First-principles data

Task: estimate the r²SCAN+U result for paramontroseite VO2 [Pnma, orthorhombic].
Answer: modulus of rigidity 73 GPa and Young's modulus E 187 GPa

Q: What does r²SCAN+rVV10 give for Er2O6Se [I41/acd, tetragonal] (remark: 4f levels left out)?
A: The computed minimum direct energy gap is 3.43 eV.

Task: estimate the DFT-HSE06 result for Nd2CuRuO6 [P21/c] (remark: 4f levels left out).
Answer: computed minimum direct energy gap 1.58 eV

Q: What does DFT-r2SCAN give for Pd4IrOsMn4 [Amm2, orthorhombic]?
A: The bulk modulus is 167 GPa.

Q: What does r²SCANh give for MgSm2O4 [Pbam, orthorhombic]?
A: The ΔEf is -3.40 eV atom⁻¹.

Q: What does DFT-r2SCAN give for SnZnAu3Fe3Mo [P4mm, tetragonal]?
A: The ΔEf is 0.01 eV atom⁻¹.

Q: What does DFT-PBEsol give for CuPd2Ni [P4/mmm, tetragonal]?
A: The ΔEf is -0.02 eV atom⁻¹.

Q: What does DFT-r2SCAN give for LaB6 [Pm-3m, cubic]?
A: The net spin moment is 0.00 μB/atom.

Task: estimate the DFT-r2SCAN result for TiV4W3 [P-4m2].
Answer: net spin moment 0.33 μB/atom

Q: What does r²SCAN+U+rVV10 give for NiW2O7 [P1]?
A: The volume per atom is 11.2 A^3/atom.

Q: What does DFT-HSE06 give for LiK2Sb3O9 [Pnn2, orthorhombic]?
A: The ΔEf is -1.62 eV atom⁻¹.

Task: estimate the r²SCAN+U result for Zn2FeScO5 [C2/m].
Answer: ΔEf -2.31 eV atom⁻¹

Task: estimate the r²SCAN+rVV10 result for Bi4Sn2AuNi [Aea2, orthorhombic].
Answer: volume per atom 25.9 A^3/atom

Q: What does r²SCAN+rVV10 give for InHg4AsSe4 [R3m, rhombohedral]?
A: The ΔEf is -0.23 eV atom⁻¹.

Task: estimate the diffusion Monte Carlo on cohesion (with LDA's fixed nodes) result for Cd4AsPI2 [I-42m, tetragonal].
Answer: diffusion Monte Carlo cohesive energy 2.03 eV atom⁻¹

Task: estimate the DFT-r2SCAN result for Sn5Mn9Nb4TaZr [I-4, tetragonal].
Answer: ΔEf -0.08 eV atom⁻¹

Q: What does r²SCAN+rVV10 give for Al2CuSiTe6 [C2, monoclinic]?
A: The volume per atom is 30.4 A^3/atom.

Q: What does DFT-r2SCAN give for AlB8 [C2/m, monoclinic]?
A: The ΔEf is -0.02 eV atom⁻¹.

Task: estimate the DFT-r2SCAN result for IrCo [P-6m2, hexagonal].
Answer: volume per atom 12.9 A^3/atom

Task: estimate the r²SCAN+rVV10 result for Cd2AsSe4F [P21, monoclinic].
Answer: volume per atom 25.1 A^3/atom

Task: estimate the DFT-r2SCAN result for AlSrSbO4 [P21/c, monoclinic].
Answer: ΔEf -2.60 eV atom⁻¹

Task: estimate the DFT-r2SCAN result for MoAu2O4 [C2/c, monoclinic].
Answer: net spin moment 0.00 μB/atom

Q: What does DFT-r2SCAN give for the (010) facet of Co2MnB [Immm, orthorhombic] (remark: perhaps lowered by a distortion)?
A: The specific surface energy is 1.86 J m-2.

Q: What does r²SCAN+U+rVV10 give for Mo2SnO6 [Cmmm, orthorhombic]?
A: The volume per atom is 11.7 A^3/atom.